Cl on S's site in NaErS2 (space group R-3m) was studied in r²SCAN with HSE06 band edges (remark: further charges may be stable; 4f levels left out), where its E(1+/0) - E_VBM equals 3.20 eV and its E_CBM - E(1+/0) equals 0.05 eV. C on O's site in Ba4Ga2O7 (space group P21/c) (site 2a at 0 0 0) was studied in r²SCAN with HSE06 band edges, where its E(4+/2+) - E_VBM equals 2.06 eV, its E_CBM - E(4+/2+) equals 2.98 eV, its E(2+/1+) - E_VBM equals 2.58 eV, its E_CBM - E(2+/1+) equals 2.46 eV, its E(1-/2-) - E_VBM equals 3.80 eV and its E_CBM - E(1-/2-) equals 1.25 eV.